First-principles data

1. ScLaAgCu [F-43m, #216]: r²SCAN density 6.522 g/cm³, mean distance to the nearest neighbour 3.086 Å, lattice constant a 7.126 Å, mean distance from the Sc site to its 8 nearest neighbours 3.086 Å
2. CaMg6In2 [P4/mmm, #123]: PBEsol+SOC theoretical band gap 0.0 eV
3. BaBePH [P3m1, #156]: HISS+SOC theoretical band gap 2.4 eV
4. AgLaY [Cmcm, #63], at the lattice parameters of MgLaY: PBEsol electron-phonon coupling constant λ 0.704, electrons' mean free path at 300 K 1.994 nm
5. BaLaNO [R3m, #160], (10-10) plane strained biaxially by +1%: PBEsol energy relative to the unstrained cell 0.370 meV/atom, mean in-plane stress, positive in tension 0.932 GPa
6. MgCuZn2Se4 [I-42m, #121], at the lattice parameters of MgAgZn2Se4: r2SCAN+SOC density of states within about 0.2 eV of the Fermi level 0.656 states/eV per atom
7. In2GaAl2Sb5 [I-4m2, #119]: r²SCAN volume 32 Å³/atom
8. In2Ga3P2As3 [Imm2, #44], (001) plane strained biaxially by +2%: HSE06 volume 24 Å³/atom
9. Ba3CaSe4 [P4/mmm, #123], uniaxial strain ε = -3% along [110]: r²SCAN lowest optical phonon at the zone centre (negative if imaginary) 35.41 cm⁻¹, mean electronic relative permittivity 4.898, long-wavelength refractive index (mean over directions) 2.213
10. KScHf2O6 [Imm2, #44]: r2SCAN-L volume 13 Å³/atom
11. Hg4MgSe4Te [Imm2, #44]: MACE-MPA-0 (machine-learned potential) volume 32 Å³/atom
12. GaAl5N3As3 [P3m1, #156]: PET-OMat-S (machine-learned potential) shear modulus (Hill average) 37.81 GPa, Young's modulus (Hill average) 99.79 GPa, elastic constant C11 130.5 GPa, elastic constant C12 52.92 GPa, elastic constant C13 76.72 GPa, elastic constant C33 176.9 GPa
13. MnPd5 [Cmmm, #65]: PBEsol density of states within about 0.2 eV of the Fermi level 1.157 states/eV per atom, spin polarisation near the Fermi level 13.07 %, shear modulus (Hill average) 66.56 GPa, Young's modulus (Hill average) 178.6 GPa, largest spin moment on one atom 3.906 μB, Poisson's ratio (Hill average) 0.341
14. SrCo2Pb2 [I4/mmm, #139]: MS2 density of states within about 0.2 eV of the Fermi level 0.377 states/eV per atom
15. Pt2S2SeTe [Pm]: HSE06+D3(BJ) (remark: without LO-TO splitting) top optical phonon 330 cm-1
16. LiTaIrIn [F-43m, #216]: PBEsol mean electron mass 0.42 m_e